Within r²SCAN, SnYP2 (R-3m, No. 166) is found to have an ω_log (r2SCAN) of 19.2 meV, a clean-limit London penetration depth (r2SCAN) of 80 nm, a clean-limit coherence length (r2SCAN) of 145 nm, a superconducting gap variation over the Fermi surface (r2SCAN) of 48 % and a r2SCAN product λ⟨ω²⟩ of EPC constant and mean square phonon frequency of 275 meV². Within r²SCAN, Tc6RuRh (P-6m2) is found to have an ω_log (r2SCAN) of 19.4 meV, a clean-limit London penetration depth (r2SCAN) of 41 nm, a clean-limit coherence length (r2SCAN) of 53 nm, a superconducting gap variation over the Fermi surface (r2SCAN) of 70 % and a r2SCAN product λ⟨ω²⟩ of EPC constant and mean square phonon frequency of 335 meV².